First-principles data

r2SCAN run on CaTi2O4 (space group Cmcm) finished: calculated VBM–CBM gap = 0.00 eV
r2SCAN run on Ti10Ga3Sb3 (space group Fmm2), (133) surface finished: surface energy = 1.74 J m-2
r²SCAN+U+rVV10 run on Ni(NO3)2·2H2O (space group P2_1/c) (remark: the magnetic order is undecided) finished: net spin moment = 0.13 μB/atom
HSE06 run on Li2Cu2ZrSe4 (space group I-42m) finished: calculated direct gap E_g^dir = 3.17 eV, calculated fundamental gap including spin–orbit effects = 2.94 eV
r2SCAN run on FeCo4Ga (space group P3m1) finished: net spin moment = 1.64 μB/atom
r2SCAN run on CeFe2H6 (space group Cmmm) (remark: the magnetic order is undecided) finished: largest atomic magnetic moment = 2.03 μB, μ_0M = 0.87 T, Fermi-level spin polarization magnitude = 22 %
HSE06 run on KSrCl3 (space group R-3) finished: calculated direct gap E_g^dir = 6.73 eV
r2SCAN run on (101) Nb6Sn5 surface (space group Immm) finished: workfunction = 4.08 eV
r2SCAN run on arsenolite (As4O6) (space group Fd-3m) finished: net spin moment = 0.00 μB/atom
r2SCAN run on SrTiN2 (space group P4/nmm) finished: energy liberated on incorporation of O2 = 7.26 eV per molecule, first-step gravimetric O2 capacity = 19.6 %
r²SCAN+rVV10 run on (010) AgInTeSe surface (space group Cc) finished: surface energy = 0.40 J m-2
PBEsol+DMFT at 600 K, paramagnetic run on clinopyroxene CaCoGe2O6 finished: largest equal-time local moment ⟨m_z²⟩^(1/2) from dynamical mean-field theory (DMFT) = 2.90 μB, DMFT long-time local moment along one axis in the paramagnetic state, maximum over sites = 2.88 μB, DMFT band gap in the paramagnetic phase = 2.58 eV
r²SCAN+U run on Na2VO3 (space group Pnma) finished: calculated direct gap E_g^dir = 2.00 eV
r²SCAN+rVV10 run on Ga2SiSe (space group I-42d) finished: heat of formation = -0.30 eV/atom
r2SCAN run on Mn3Co4Si (space group I4/mmm) finished: heat of formation = -0.30 eV/atom
the RPA on formation and cohesion (on r²SCAN's orbitals) run on Ba3Ta4O12 (space group P-6m2) finished: RPA energy of formation ΔE_f = -3.07 eV/atom, RPA cohesive energy = 6.60 eV/atom
r²SCAN+rVV10 run on 1T-ZrTe2 (space group P-3m1) finished: net spin moment = 0.00 μB/atom
r²SCAN+rVV10 run on Pb4TiO6 (space group Cc) finished: bulk modulus B = 36 GPa
r2SCAN run on Fe8Co2Cu (space group C2/m), (001) surface finished: surface energy = 2.40 J m-2
r²SCAN+U+rVV10 run on SrCeV2O8 (space group I-4m2) finished: heat of formation = -2.98 eV/atom
r2SCAN run on Nb3Rh (space group Pm-3n) finished: shear modulus = 95 GPa, E = 248 GPa
r²SCAN+rVV10 run on BiScSe3 (space group P21/m), (10-1) surface finished: surface energy = 0.38 J m-2
r2SCAN run on (10-11) Ag3AsS3 surface (space group R3c) finished: surface energy = 0.34 J m-2
r²SCAN+U run on Ni2Te3O8 (space group C2/c) finished: heat of formation = -1.23 eV/atom